low-density amorphous InGaZnO4 (5.24 g/cm³), Ga atom (neighbours O at 1.82, 1.85 and 1.89 Å; nearest metal Zn at 2.71 Å; 1.74 Å from the defect) with the most spin in its sphere at an O vacancy (charge +1; the missing O was bonded to 1 In, 1 Ga and 1 Zn; nearest metals Ga at 1.7 Å, In at 2.2 Å, Zn at 3.0 Å, Zn at 3.4 Å and Zn at 3.8 Å) by HSE06 on r²SCAN geometries (remark: not checked against measurements; a learned potential made the glass; this method's Ga and In couplings were 30 to 70% too small in two measured radicals; the isotropic part lacks core polarization; this form is never the stable one in HSE06) → ⁶⁹Ga isotropic HFC constant 1735 MHz, ⁶⁹Ga principal HFCC (smallest in magnitude) 1660 MHz, intermediate-magnitude ⁶⁹Ga A-tensor principal component 1664 MHz, ⁶⁹Ga hyperfine principal value (largest in magnitude) 1881 MHz
amorphous gallium zinc oxide with an atomic Ga:Zn ratio of 5:1, Ga atom (neighbours O at 1.84, 1.85, 1.85 and 1.96 Å; nearest metal Ga at 3.04 Å; 4.51 Å from the defect) at an O vacancy (charge +1; the missing O was bonded to 3 Ga; nearest metals Ga at 1.6 Å, Ga at 2.0 Å, Ga at 2.1 Å, Zn at 3.1 Å and Ga at 3.1 Å) by HSE06 on r²SCAN geometries (remark: not checked against measurements; a learned potential made the glass; this method's Ga and In couplings were 30 to 70% too small in two measured radicals; the isotropic part lacks core polarization; this form is never the stable one in HSE06) → ⁶⁹Ga isotropic HFC constant 105 MHz, ⁶⁹Ga principal HFCC (smallest in magnitude) 102 MHz, intermediate-magnitude ⁶⁹Ga A-tensor principal component 103 MHz, ⁶⁹Ga hyperfine principal value (largest in magnitude) 111 MHz